DFT (PBEsol) run on Ba2MnO4(0 0 1) surface (I4/mmm), d_slab = 13.1 Å (remark: not the ground state) finished: surface energy per unit area = 0.33 J/m2
HSE06 hybrid DFT run on PtPdCu6 (P4/mmm), Cu_{Pd} (q = 0) center, supercell size: 32 atoms, reference: pure elements (remark: doubtful: it includes the strain energy of another functional's geometry) finished: formation energy = 0.47 eV
r2SCAN meta-GGA run on Au4Cu3Zn (C2/m), Ni_{Cu} center (next to 8 Au and 4 Zn), 1 out of 12 finished: ΔE_sub = 0.25 eV
r²SCAN+SOC run on A15 V3Ir, W_{Ir} center, 1 out of 8 (remark: doubtful: it includes the strain energy of another functional's geometry) finished: ΔE_sub = 2.13 eV
r²SCAN+SOC run on YAuIn (P31m), Au_{Y} (q = 0) center, simulation box of 27 atoms finished: electronic DOS in a window of about ±0.4 eV centered on the Fermi energy = 0.430 states/eV per atom
DFT (PBEsol) run on B2 NiMn (Pm-3m) finished: electronic DOS in a window of about ±0.4 eV centered on the Fermi energy = 0.795 states/eV per atom, degree of spin polarisation around EF = -43.08 %, largest local spin magnetic moment μ_spin = 3.419 μB
PBEsol+D3(BJ) run on InGa3AlP5 (Cm), (010) surface, 7.8 Å film finished: VBM depth below vacuum = 5.46 eV
GAM run on In3GaAs2Sb2 (Amm2) finished: Hill shear modulus = 22.78 GPa, modulus of elasticity (Hill average) = 56.41 GPa, polycrystalline Poisson's ratio ν (Hill average) = 0.238, Vickers hardness (empirical model) = 3.439 GPa, aggregate compressional wave velocity VP = 3.616 km/s, aggregate shear-wave velocity VS = 2.119 km/s
revM11 run on In5AlP5As (Pm), neutral Al-on-In antisite (site 5 of 5), 24-atom cell finished: calculated largest gap near EF = 5.883 eV, calculated gap between the highest occupied and lowest unoccupied levels = 5.883 eV
r2SCAN meta-GGA run on LaCu2Zn4(1 0 1) surface (I4/mmm), d_slab = 8.0 Å finished: electronic DOS in a window of about ±0.2 eV centered on the Fermi energy = 0.546 states/eV per atom
HSE06 hybrid DFT run on FrK2As (Fm-3m), Si_{As} center, 1 out of 8 finished: net magnetic moment of the simulation cell (spin only) = 1 μB, largest local spin magnetic moment μ_spin = 0.169 μB
r2SCAN meta-GGA run on AgGaTeSe (I212121) finished: ρ = 5.779 g/cm^3, average nearest-neighbor distance ⟨dNN⟩ = 2.551 Å, a-axis lattice constant = 5.832 Å, unit-cell parameter b = 5.862 Å, unit cell dimension c = 12.91 Å, mean nearest-neighbour (NN) distance of tellurium for a coordination number of 4 = 2.708 Å
HSE06 hybrid DFT run on CeNi2Si2 (I4/mmm), V_{Si} (q = 0) center, supercell size: 25 atoms, reference: pure elements (remark: doubtful: it includes the strain energy of another functional's geometry) finished: formation energy = 3.33 eV
MS0 run on MgPd6Ag5 (Cmmm) (remark: doubtful: it includes the strain energy of another functional's geometry) finished: formation energy = -0.16 eV/atom
DFT (PBEsol) run on Bi3InS6 (Cmc21), V_{Bi} (q = 0) center (site 1 of 2), simulation box of 40 atoms finished: calculated largest gap near EF = 0.571 eV, calculated gap between the highest occupied and lowest unoccupied levels = 0.000 eV
vdW-DF-cx run on PdAu4Ag3(1 0 0) surface (I4/mmm), d_slab = 4.0 Å (remark: doubtful) finished: work function φ = 4.93 eV